First-principles data

1. alpha-LaS2 (P21/c): HSE06+SOC n_i at 600 K 1.5e+14 cm⁻³